Calculations on an extra Na atom in ordinary-density amorphous SiO2 built by bond switching (charge +1, mean over cells) with HSE06 on r2SCAN geometries (remark: not checked against measurements; the glass is a bond-switching model) yield an effective migration barrier over 10 Å, measured from the lowest site of 0.42 eV.

With HSE06 on r2SCAN geometries, we obtain for interstitial Mo in a-SiCN:H with 39 at.% H (charge +1, mean over cells) (remark: not checked against measurements; the glass is a bond-switching model; an electronic state is unsure; a saddle is unconfirmed; a lower path may be missing) an effective migration barrier over 10 Å, measured from the lowest site of 2.78 eV.

Calculations on copper interstitial in amorphous Y2O3 (charge 0, mean over cells) with PBEsol on r2SCAN geometries (remark: not checked against measurements; a learned potential made the glass; charge or spin leaves the guest in some cells) yield an effective migration barrier over 10 Å, measured from the lowest site of 2.57 eV.

With r2SCAN, we obtain for zinc interstitial in amorphous In2O3 (charge +2, mean over cells) (remark: not checked against measurements; a learned potential made the glass; a lower path may be missing) an effective migration barrier over 10 Å, measured from the lowest site of 1.96 eV.